Calculated properties

MoNi₆Pd [P4/mmm, tetragonal] / DFT-r2SCAN / log moment slope with log volume: 4.39 / hydrostatic bulk modulus: 222 GPa